Calculated properties

α-cristobalite SiO2(101) with 4.9 single silanols per nm², band of the bend of OH bonded to Si (mixed with the Si-O stretch of OH bonded to Si; motion of the slab's own bonds; the higher in wavenumber of 2 such; one mode per cell) at the reacting site after the step O-HfCl3* + iPrOH → O-HfCl2(OiPr)* + HCl (earlier: HfCl4 binds at O-H and loses Cl as HCl), 1.6 nm² cell / GGA-PBEsol (remark: not checked against measurements; another conformer than in r2SCAN+rVV10; the product may have lower forms) / infrared intensity (per cell, field normal to the surface): 0.0 km/mol
hydroxylated α-Al2O3(0001) slab bearing 15.3 bridging OH per square nanometer of surface, band of the Al-O stretch of OH bonded to two Al (one mode per cell) at the reacting site after the step O-H* + RuCp2 → O-Ru(C5H5)* + CpH, 1.4 nm² cell / GGA-PBEsol (remark: not checked against measurements; the product may have lower forms; less sure, as it couples to atoms that were held; rough, from few k-points) / infrared intensity (per cell, summed over both in-plane directions): 150 km/mol
otherwise H-terminated Si(001)-2×1, band of the antisymmetric Ge-H stretch of GeH3 bonded to Si (2 modes per cell) at the reacting site after the step Ge2H6(g) → GeH3* + GeH3* (at the two atoms of one dimer (bare Si and bare Sn)), 2.4 nm² cell / GGA-PBEsol (remark: not checked against measurements; the product may have lower forms) / infrared intensity (per cell, field normal to the surface): 8.7 km/mol
β-Si3N4(0001) functionalized with NH2 at 6.0/nm² and NH at 6.0/nm², band of the twist of NH2 bonded to Ru and Si (mixed with the wag of NH2 bonded to Ru and Si; one mode per cell) at the reacting site after the step Ru(chd)(CO)3 → Ru(chd)(CO)2* + CO (chd = 1,3-cyclohexadiene), 1.5 nm² cell / GGA-PBEsol (remark: not checked against measurements; the product may have lower forms) / infrared intensity (per cell, field normal to the surface): 25 km/mol